Simulation summary

* unterminated amorphous Al$_{2}$O$_{3}$, one impact of a neutral 15 eV Ar atom, incident along the normal, on a line that passes 0.79 Å from O 0.6 Å below the top and 0.88 Å from Al 1.2 Å below the top, slab at 0 K: r²SCAN molecular dynamics (remark: the total energy wasn't well conserved; one trajectory, not a mean; a learned potential made the glass) maximum Al recoil energy in the slab 2.63 eV, maximum O recoil energy in the slab 3.01 eV